Simulation summary

crystal  theory  remark  energy of adsorbed oxygen [eV]
+1.5%-strained Cu/Ni(111) surface at 100 Pa and 160 °C  VASP (RPBE)  counted from water less hydrogen  1.04
Au/Ag(111), 25 °C, 1 Pa  Ours   (PBE)  counted from water less hydrogen  2.69
Os(0001) (T = 400 °C, p = 100 Pa)  RPBE  counted from water less hydrogen  -0.02
Cu3Ga/Ir/Ru(0001) at −1% strain, 300 °C, 10000 Pa  RPBE  counted from water less hydrogen  0.92
Pt-covered Ir(111) held at 190 °C under 10000 Pa  RPBE  counted from water less hydrogen  2.00
Cu-covered Ru(0001) held at 160 °C under 100 Pa  RPBE  counted from water less hydrogen  0.75
Rh/Ir(111) at −0.3% strain, 100 °C, 100 Pa  Ours   (PBE)  counted from water less hydrogen  0.70
Pt-covered Ru(0001) held at 250 °C under 100 Pa  RPBE  counted from water less hydrogen  2.26
Cu3In/Rh(111), 190 °C, 10000 Pa  Ours   (PBE)  counted from water less hydrogen  1.13